DFT results

Calculations on SrAg$_2$InGa (Imm2, No. 44) with r²SCAN yield a bulk modulus B of 57 GPa.
With r2SCAN+U, we obtain for USnCl$_6$ (P-31c, No. 163) a principal component of the electric field gradient at the tin site of -0.45 ×10²¹ V/m², an asymmetry parameter of the electric field gradient at Sn of 0.00, a principal component of the electric field gradient at the chlorine site of 7.58 ×10²¹ V/m², an asymmetry parameter of the electric field gradient at Cl of 0.36, an absolute value of eQV_zz/h at the chlorine nucleus of 15.0 MHz and a highest Cl NQR frequency of 7.65 MHz.
With r²SCAN, we obtain for MgZr$_4$InN$_2$ (P-6m2, No. 187) a G of 73.9 GPa, a Young's modulus of 184 GPa, a Poisson's ratio of 0.24, a mass density of 6.20 g/cc, a modulus of hydrostatic compression of 120 GPa and an A$_U$ of 0.16.
Calculations on PdCu$_{14}$As (Amm2, No. 38) with r²SCAN yield a V/N of 12 Å³ per atom.
Calculations on Nb$_2$SeBr$_3$ (C2/m, No. 12) with r2SCAN+rVV10 yield a nearest-neighbour Nb–Se distance of 2.55 angstrom and a nearest-neighbour Nb–Br distance of 2.62 angstrom.
With r²SCAN, we obtain for the 119Sn Mössbauer spectrum of SrSn$_2$ (R-3m, No. 166) a Sn isomer shift relative to CaSnO$_3$ or SnO$_2$ of 2.05 mm/s, an electric quadrupole splitting at the tin nucleus of 1.04 mm/s, a principal component of the electric field gradient at the tin site of -12.6 ×10²¹ V/m² and an asymmetry parameter of the electric field gradient at Sn of 0.00.
Calculations on NaTlCa$_2$F$_8$ (Pmmm, No. 47) with r²SCAN yield an average electron effective mass of 1.00 mₑ.
Calculations on Ba3Y2H2O5 (Imm2) with r²SCAN yield a ∂E$_g$/∂p of 5.0 meV/GPa, a calculated volume deformation potential of the band gap a$_V$ of -0.33 eV, a calculated dE_g^dir/d ln V of 0.04 eV and a modulus of hydrostatic compression of 65.2 GPa.
With r2SCAN+rVV10, we obtain for Al$_4$Sb$_3$As (P-43m, No. 215) a formation energy of -0.3 eV atom⁻¹.
Calculations on C7H10CoN2O11 (P-1) with r2SCAN+U+rVV10 yield a Pugh's ductility index (B/G) of 2.16, a longitudinal speed of sound of 4.46 km/s, a transverse elastic wave velocity v$_t$ of 2.38 km/s, an average sound speed v$_{avg}$ of 2.66 km/s, a Debye temperature (Θ$_D$) of 381 K and a minimum lattice contribution to the thermal conductivity of 1.2 W/m·K.
With r2SCAN+SOC, we obtain for K$_3$ZnBr$_5$ (I4/mcm, No. 140) a valence-band spin-splitting energy of 0.00 meV, a VB spin-splitting coefficient α of 0.00 eV Å, a spin splitting of the conduction band of 0.00 meV and a spin-splitting parameter α of the conduction band of 0.00 eV Å.
Calculations on CoRuS$_2$ (P-4m2, No. 115) with r2SCAN+rVV10 yield an absolute value of eQV_zz/h at the ruthenium nucleus of 8.68 MHz, a highest Ru NQR frequency of 2.60 MHz, a principal component of the electric field gradient at the sulfur site of -4.71 ×10²¹ V/m², an asymmetry parameter of the electric field gradient at S of 0.05, an absolute value of eQV_zz/h at the sulfur nucleus of 7.91 MHz and a highest S NQR frequency of 3.96 MHz.
Calculations on TiTa2B2 (P4/mbm) with r²SCAN yield a ρλ along the worst axis of 11.7 ×10⁻¹⁶ Ω m².
Calculations on K$_2$OsCl$_4$F$_2$ (I4/mmm, No. 139) with r2SCAN+rVV10 yield a density of states effective mass for electrons of 17 mₑ, a conduction band effective density of states N$_c$ at 300 K of 1.7e+21 cm⁻³, a separation between the lowest conduction band and the next one of the same spin of 0.00 eV, a hole mass of 2.1 mₑ, a DOS effective mass m*$_{DOS}$ (holes) of 3.6 mₑ and an effective density of states for holes at T = 300 K of 1.7e+20 cm⁻³.
With r2SCAN+U+rVV10, we obtain for MnPdO4 (C2/m) a C11 of 76.1 GPa, a C12 of 29.5 GPa, a C13 of 84.0 GPa, a C22 of 343 GPa, a C23 of 74.4 GPa and a C33 of 204 GPa.
With r2SCAN shifted to the HSE06 gap, we obtain for GaZrF$_5$ (P2$_1$/c, No. 14) a n$_∞$ of 1.75, a high-frequency dielectric constant ε$_∞$ of 3.06, a n at 589 nm of 1.79, an optical birefringence (λ → ∞) of 0.074, a birefringence Δn at 589 nm of 0.095 and a reciprocal dispersive power of 25.
Calculations on MgMnRu2 (P4/mmm) with r²SCAN yield a ρλ along the worst axis of 27.5 ×10⁻¹⁶ Ω m².
With r²SCAN, we obtain for Mg$_2$PdSn (P6$_3$/mmc, No. 194) a Pd 4d partial density of states at the Fermi level per eV per Pd atom of 0.10, a Sn 5s partial density of states at the Fermi level per eV per Sn atom of 0.025 and a Sn 5p partial density of states at the Fermi level per eV per Sn atom of 0.39.
Calculations on Sr$_3$RhZn (Pmmn, No. 59) with r²SCAN yield a hyperbolic bandwidth of 0.00 eV and an average imaginary part of the interband relative permittivity (800–2500 nm) of 21.
With r²SCAN, we obtain for Ti$_3$PtZn$_2$ (P4mm, No. 99) a V/N of 16 Å³ per atom.
Calculations on Ti$_3$Co$_2$Ga (P4/mmm, No. 123) with r²SCAN yield a formation energy of -0.4 eV atom⁻¹.
With r2SCAN+rVV10 shifted to the HSE06 gap, we obtain for C$_8$H$_8$O$_4$W (Aea2, No. 41) a lowest photon energy with direct absorption coefficient α$_{dir}$ ≥ 1 μm⁻¹ of 4.18 eV, a calculated offset of the absorption onset above the band gap of 0.05 eV, a lowest photon energy with direct absorption coefficient α$_{dir}$ ≥ 10 μm⁻¹ of 4.27 eV, a 589 nm absorption coefficient due to k-conserving transitions of 0.00 per μm and an ideal solar cell efficiency η (thickness L = 0.5 μm, direct absorption) of 0.0 %.
Calculations on C15 CsBi$_2$ with r2SCAN+rVV10 yield an ε$_2$^inter(3 eV) of 2.0 and an ε$_2$^inter(5 eV) of 4.8.
With r2SCAN+SOC, we obtain for YSF (C2/m, No. 12) a valence-band spin-splitting energy of 0.00 meV, a VB spin-splitting coefficient α of 0.00 eV Å, a spin splitting of the conduction band of 0.00 meV and a spin-splitting parameter α of the conduction band of 0.00 eV Å.